1. amorphous InGaZnO4 of low density (5.24 g/cm³), Ga atom (neighbours O at 1.87, 1.96, 2.13 and 2.21 Å; nearest metal Zn at 3.02 Å; 1.76 Å from the defect) with the most spin in its sphere at an O vacancy (charge +1; the missing O was bonded to 2 Ga and 1 Zn; nearest metals Ga at 1.8 Å, Zn at 2.1 Å, Ga at 2.5 Å, In at 3.4 Å and In at 3.7 Å): LAK on r2SCAN geometries (remark: not checked against measurements; a learned potential made the glass; the isotropic part lacks core polarization; this form is never the stable one in HSE06) isotropic component of the ⁶⁹Ga hyperfine coupling tensor 3525 MHz, smallest-magnitude principal value of the ⁶⁹Ga hyperfine tensor 3454 MHz, ⁶⁹Ga hyperfine principal value (intermediate in magnitude) 3460 MHz, gallium-69 principal hyperfine parameter A of largest magnitude 3663 MHz
2. GaN with 16.7% cation-site B doping in the layered-hexagonal (h-BN-type) phase, layers held planar, in-plane lattice fixed to that of wurtzite (0001) at -1% biaxial strain, one Ga<sub>40</sub>B<sub>8</sub>N<sub>48</sub> special quasirandom structure: r2SCAN+rVV10 (remark: not checked against measurements) a-axis lattice parameter 3.040 Å, unit-cell dimension along the c axis 5.478 Å
3. clean Si(001)-(2×1) surface, ε<sub>xx</sub> = ε<sub>yy</sub> = +3.0%, reaction 2 Sb (top layer) → Sb2(g) + a dimer vacancy (desorption of a group V dimer) at the two atoms of one dimer (bare Sb and bare Sb), 2.51 nm² surface cell: rev-vdW-DF2//r2SCAN+rVV10 (remark: not checked against measurements; no saddle was found) activation energy E<sub>a</sub> 5.39 eV
4. clean TiN(100) surface, reaction Hf(NMe2)4 → C8H23HfN4* + H* (by C-H scission, on the surface's metal atoms; Hf(NMe2)4 = tetrakis(dimethylamido)hafnium), 1.16 nm² slab cell, gas phase at 10 Pa: transition-state theory on r2SCAN+rVV10 (remark: this method missed its lab check on sticking probabilities; assumes that the H is carried off; crowded by its periodic images) log10 of the net rate per site in s⁻¹ at 150 °C, for this reaction in the absence of competing ones 2.5, log10 of the net rate per site in s⁻¹ at 250 °C, for this reaction in the absence of competing ones 3.9, log10 of the net rate per site in s⁻¹ at 350 °C, for this reaction in the absence of competing ones 4.0, log10 of the net rate per site in s⁻¹ at 450 °C, for this reaction in the absence of competing ones 4.0
5. clean W(100), one impact of a neutral 15 eV He atom, incident along the normal, on a line that passes 1.81 Å from W at the top and 1.89 Å from W at the top, slab at 0 K, at the moment of the greatest force on the projectile: r2SCAN+rVV10 on r2SCAN geometries (remark: not checked against measurements; one trajectory, not a mean) system potential energy measured from that of the unperturbed target and the free projectile 11.87 eV
6. tetragonal (P42/nmc) ZrO<sub>2</sub>:Y with Y at a cation-site fraction of 6.25% and compensating V_O at an O-site fraction of 1.56%, +1% biaxial strain relative to the polar phase's (111) plane, lowest-energy orientation for this phase, one Zr<sub>30</sub>Y<sub>2</sub>O<sub>63</sub> SQS cell: LDA (remark: not checked against measurements) smallest of the three pseudocubic lattice parameters 5.061 Å, intermediate-length cell edge in the pseudocubic setting 5.073 Å, max(a<sub>pc</sub>, b<sub>pc</sub>, c<sub>pc</sub>) 5.143 Å
7. polar orthorhombic zirconium dioxide, Si<sub>i</sub>, under the most favourable growth conditions for the dopant, Δμ_Si = -0.07 eV relative to the elemental phase: r2SCAN with HSE06 band edges (remark: a lower state may be missing; not checked against measurements) E<sub>form</sub> at the VBM (q = +3) -6.01 eV, E<sub>form</sub> at the VBM (q = +2) -2.53 eV, E<sub>form</sub> at the VBM (q = +1) 1.75 eV, E<sub>form</sub> at the VBM (q = 0) 5.85 eV
8. a-InGaO (In:Ga = 2:1), In atom (with a share of the trapped electrons; neighbours O at 2.18, 2.18, 2.18 and 2.21 Å; nearest metal In at 2.82 Å; 1.88 Å from the defect) at an O vacancy holding one H (charge -1; as H on metal; the missing O was bonded to 2 In and 1 Ga; nearest metals In at 1.4 Å, In at 1.9 Å, Ga at 2.2 Å, In at 3.4 Å and In at 3.4 Å): HSE06 ΔSCF on r2SCAN geometries (remark: not checked against measurements; a learned potential made the glass; metals trap two of the electrons, and in HSE06 such forms are almost never as stable as charge +1; without the cell's charged background, about 0.2 eV higher per unit of positive charge) In 3d binding energy relative to the average for indium in the defect-free film -0.25 eV
9. amorphous SiO<sub>2</sub> surface bearing 4.1 OH groups per nm², reaction O-[C4H12NSi]* + Ti(NMe2)4 → O-Ti(NMe2)3* + [C4H12NSi]NMe2 (Ti(NMe2)4 = tetrakis(dimethylamido)titanium) at a full inhibitor layer of bis(dimethylamino)dimethylsilane (bound by SiMe2(NMe2)2 + H* → SiC4H12N* + C2H7N; 2.1 per nm²), 1.45 nm² supercell: rev-vdW-DF2//r2SCAN+rVV10 (remark: not checked against measurements; one patch of a glass that a learned potential made; the slab has a lower form) energy of the adsorbed products relative to the separated reactants 0.80 eV, ΔE<sub>rxn</sub> (separated reactants → separated products) -0.18 eV
10. electron-induced heterolytic cleavage AlF<sub>3</sub> → AlF<sub>2</sub>⁺ + F⁻ in the gas phase: B2GP-PLYP-D3(BJ)//ωB97X-D3(BJ) (remark: not checked against measurements) thermodynamic threshold energy at 0 K 11.90 eV
11. aniline adsorbed on Si(100)-(2×1), with one OH and one H on each dimer, and every OH on the same side of the row, coverage 0.85 per nm², intact: r2SCAN+rVV10 (remark: not checked against measurements) E<sub>ads</sub> (negative for stable adsorption) -0.77 eV
12. polar orthorhombic (Pca21) HfO<sub>2</sub> with Mg on 9.38% of the cation sites and compensating vacancies on 4.69% of the O sites, stress-free, one Hf<sub>29</sub>Mg<sub>3</sub>O<sub>61</sub> SQS, homogeneous ferroelectric reversal along the tetragonal-mediated path: r2SCAN+rVV10 (remark: not checked against measurements; the tetragonal structure is distorted; the reversed state isn't stable) energy barrier to the tetragonal phase 26.7 meV per formula unit
13. non-crystalline In–Ga–Zn oxide with [In]:[Ga]:[Zn] = 10:1:1, O atom (neighbours Ga at 1.85 Å (which has 5 O), In at 2.13 Å (5 O), In at 2.20 Å (5 O), In at 2.21 Å (6 O); 2.43 Å from the defect) at interstitial H (charge -1; as H on metal; nearest metals In at 2.0 Å, In at 2.0 Å, In at 2.5 Å, In at 3.0 Å and Zn at 3.1 Å): HSE06 on r2SCAN geometries (remark: such values missed their lab check; a learned potential made the glass; usually not the lowest form at this charge) ¹⁷O quadrupole coupling C_Q (eQV_zz/h) -2.20 MHz, EFG asymmetry parameter η 0.61
14. fragmentation of adsorbed Ru(PF<sub>3</sub>) into one Ru adatom and adsorbed PF<sub>3</sub> on Ru(0001) already carrying 9.8 O adatoms per square nanometer, surface cell area 1.02 nm²: r2SCAN+rVV10//rev-vdW-DF2 (remark: the same calculation in rev-vdW-DF2 missed its lab check on clean surfaces' barriers; the layer rearranges into a higher form than its reference, and a lower one may exist; the barrier may be too high, as the path starts above the reactants' lowest state; the saddle has no imaginary mode on a rigid slab) reverse activation energy relative to the separately adsorbed products 0.93 eV
15. half-Heusler MgNiBi, Fuchs–Sondheimer p = 0, no grain-boundary scattering, averaged over orientations: r2SCAN with spin–orbit coupling + a Boltzmann size-effect model (remark: not checked against measurements; its bulk resistivity comes from a calculation that missed its lab check) resistivity of a 5 nm wide square wire at 295 K 37.3 μΩ·cm, resistivity of a 10 nm wide square wire at 295 K 24.3 μΩ·cm, resistivity of a 20 nm wide square wire at 295 K 17.8 μΩ·cm, resistivity of a 50 nm wide square wire at 295 K 14.0 μΩ·cm
16. disilicon dinitride oxide (Cmc2<sub>1</sub>, No. 36), V<sub>Si</sub>-H<sub>i</sub>, charge -2, spin 1/2, about C1 symmetry, nucleus: O with 2 Si at 1.62 to 1.63 Å, 2.7 Å from the atom with the most spin: HSE06 ¹⁷O principal hyperfine coupling constant (smallest in magnitude) -0.59 MHz, ¹⁷O principal hyperfine coupling constant (middle by magnitude) -0.87 MHz, largest-magnitude principal value of the ¹⁷O hyperfine tensor -6.29 MHz, core-polarization contribution to the ¹⁷O isotropic hyperfine coupling constant 1.15 MHz
17. t-Hf<sub>0.5</sub>Zr<sub>0.5</sub>O<sub>2</sub> (P42/nmc), 0% biaxial strain relative to the polar phase's (011) plane, lowest-energy orientation for this phase, one Hf<sub>16</sub>Zr<sub>16</sub>O<sub>64</sub> SQS cell: r2SCAN+rVV10 V per cation 33.56 Å^3, (σ<sub>xx</sub> + σ<sub>yy</sub>)/2 with z along the plane normal, tensile positive 1.6 GPa
18. the reaction iPr-dad* → CH3CH(CH3)NCHCHNC(CH3)CH3* + H* on Ni/Si-terminated NiSi(111), iPr-dad: 1,4-diisopropyl-1,4-diazabutadiene: optB88-vdW//rev-vdW-DF2 (remark: the same calculation in rev-vdW-DF2 missed its lab check) E<sub>TS</sub> − E(gas-phase reactant) -2.17 eV
19. second intermediate in the aqueous oxidation of the Ge-Ge bond of GeF3-GeH3 (a cluster model of germanium) by peracetic acid, 3 further explicit waters, etchant at 1 mol/L, multistep oxidation; at this point: with the bond broken and nothing in its place: B3LYP-D4/C-PCM d(Ge–Ge) for the bond to the leaving group 6.882 Å
20. rhombohedral germanium monotelluride, N<sub>Te</sub>: r2SCAN+rVV10 with HSE06 band edges (remark: this method missed its lab check) highest thermodynamically stable charge state 0.00 e, q<sub>min</sub> (lowest stable charge state) -1 e
21. dissociation of adsorbed CH<sub>3</sub>CHC into adsorbed CH<sub>2</sub>CHC and adsorbed H on the Si-terminated (021) surface of C49-TiSi<sub>2</sub> (indexed with a < c < b): harmonic transition-state theory on r2SCAN+rVV10//rev-vdW-DF2 (remark: the same calculation in rev-vdW-DF2 missed its lab check on barriers) log₁₀ of the forward rate constant k<sub>f</sub> (s⁻¹) at 200 °C 4.3, log₁₀ of the forward rate constant k<sub>f</sub> (s⁻¹) at 300 °C 5.8, log₁₀ of the forward rate constant k<sub>f</sub> (s⁻¹) at 400 °C 6.9, lg(k<sub>rev</sub>/s⁻¹) at 300 °C, site-normalised, unit coverages 3.6
22. the aqueous oxidation of the Ge-H bond of GeH(GeH3)2-H (a cluster model of germanium) by HO2⁻, 6 further explicit waters, etchant at 1 mol/L, one-step oxidation: ωB97M-V/SMD//B3LYP-D4 (remark: this method missed its lab check) ΔG<sub>RC</sub> relative to isolated reactants (T = 25 °C) 20.5 kJ/mol, relative Gibbs energy of the post-reaction complex (25 °C, separated reactants as zero) -332.4 kJ/mol
23. clean RuAl(110) surface, surface Ru atom (bonded to 6 Al and 4 Ru, and to N of the adsorbate; 0.2 Å above the adsorbate-free surface's top heavy atom) beside intact adsorbed NMe3, at a coverage of 1.00/nm²: r2SCAN on r2SCAN+rVV10 geometries Q<sub>Bader</sub> of Ru (ground state) -1.46 e, Ru Bader charge (core-hole state, incl. hole charge) -1.33 e
24. tungsten hexachloride (R-3, No. 148): r2SCAN+rVV10//rev-vdW-DF2 (remark: not checked against measurements; has imaginary modes) enthalpy of formation -1.12 eV/atom; vs experiment: formation enthalpy -602.5 kJ/mol (298 K)